Computed values

Al3Sc (Pm-3m), free-standing 1.02 nm thick (100) film, 5 atomic layers, both faces Al-terminated, 300 K, current along [010], by projection on atomic spheres by r²SCAN → share of the ballistic conductance (layer 1 from the top, Al) 15.8 %, share of the ballistic conductance (layer 2 from the top, Al/Sc) 30.1 %, share of the ballistic conductance (layer 3 from the top, Al) 8.3 %
Co (Fm-3m), free-standing 1 nm thick (111) film, 5 atomic layers, 300 K, current along [10-1], by projection on atomic spheres by GGA-PBEsol (remark: a lower magnetic state may have been missed) → share of the ballistic conductance (layer 1 from the top) 20.8 %, share of the ballistic conductance (layer 2 from the top) 16.5 %, share of the ballistic conductance (layer 3 from the top) 25.4 %
CoSi2 (Fm-3m), free-standing 2.45 nm thick (111) film, 24 atomic layers, both faces Si-terminated and cut 0.77 Å above the next Co layer, 300 K, current along [10-1], by projection on atomic spheres by r²SCAN → share of the ballistic conductance (layer 7 from the top, Si) 1.2 %, share of the ballistic conductance (layer 8 from the top, Co) 9.1 %, share of the ballistic conductance (layer 9 from the top, Si) 1.1 %, share of the ballistic conductance (layer 10 from the top, Si) 1.2 %, share of the ballistic conductance (layer 11 from the top, Co) 8.5 %, share of the ballistic conductance (layer 12 from the top, Si) 1.1 %
ruthenium (P6₃/mmc), freestanding 3.05-nm-thick (101̄0)-oriented thin film, 26 atomic layers thick, Ru termination on both sides, each cut 0.78 Å above the adjacent plane, at 300 K, current ∥ [12̄10], atomic-sphere projection by r²SCAN (remark: magnetic here, unlike the bulk, perhaps spuriously; functionals differ widely on its moments) → share of the ballistic conductance (layer 7 from the top) 3.5 %, share of the ballistic conductance (layer 8 from the top) 3.3 %, share of the ballistic conductance (layer 9 from the top) 3.5 %, share of the ballistic conductance (layer 10 from the top) 3.6 %, share of the ballistic conductance (layer 11 from the top) 3.7 %, share of the ballistic conductance (layer 12 from the top) 3.6 %